{"compound": "rhombohedral ordered In0.4Ga0.4Al0.2N", "space_group": "R3m", "method": "r2SCAN meta-GGA", "volume [Å³ per atom]": 12.8}
{"compound": "orthorhombic CHfN2Nb3", "space_group": "Imm2", "method": "DFT (PBEsol)", "formation energy [eV per atom]": -1.10}
{"compound": "monoclinic AgAl2IS3", "space_group": "Cm", "method": "r2SCAN meta-GGA", "formation energy [eV per atom]": -1.00}
{"compound": "orthorhombic CrPdPt4", "space_group": "Pmmm", "method": "PBEsol+DMFT", "theoretical band gap [eV]": 0.00}
{"compound": "orthorhombic Au4BiSbTl2", "space_group": "Fmmm", "method": "DFT (PBEsol)", "formation energy [eV per atom]": 0.01}
{"compound": "rhombohedral C3TaV5", "space_group": "R3", "method": "r2SCAN meta-GGA", "resistivity at 300 K [μΩ cm]": 26.0}
{"compound": "rhombohedral nickel carbodiimide (NiCN2)", "space_group": "R-3m", "system": "under biaxial strain of -1.5% in the (0001) plane", "method": "r2SCAN+rVV10", "net magnetic moment [μB per atom]": 0.00}
{"compound": "ZrTi3Si4", "space_group": "Cm", "system": "+2% uniaxial strain along [100], other dimensions held", "method": "r2SCAN meta-GGA", "density of states within about 0.2 eV of the Fermi level [states/eV per atom]": 0.363, "energy relative to the unstrained cell [meV/atom]": 4.203, "uniaxial stress, positive in tension [GPa]": 4.277}
{"compound": "monoclinic CN2Ta2Ti4", "space_group": "C2", "method": "BEEF-vdW", "remark": "doubtful: it includes the strain energy of another functional's geometry", "formation energy [eV per atom]": -0.94}
{"compound": "cubic SnSr2", "space_group": "Fm-3m", "system": "constrained to the Sr2Ge lattice", "method": "SCAN", "theoretical band gap [eV]": 0.47}
{"compound": "cubic perovskite cesium tantalate", "method": "HSE06+BSE", "refractive index at 589 nm with excitons": 2.619}
{"compound": "trigonal Au2Cu2SrY", "space_group": "P-3m1", "method": "r2SCAN meta-GGA", "volume [Å³ per atom]": 22.0}